formula  system  method  remark  d_min(Cl_ads–Ru_surf) [Å]  longest Cl–Ru bond length to the surface [Å]  vertical distance above the highest heavy atom of the adsorbate-free surface [Å]
Ru(0001), with a quarter layer of O in hcp hollows (2×2)  Cl atom (bonded to 3 Ru of the surface) of reacted TiCl4 (split into Cl3Ti (on O and Ru) and Cl (on Ru)), coverage 0.99 per nm²  r2SCAN+rVV10  other products may be lower  2.48  2.49  0.7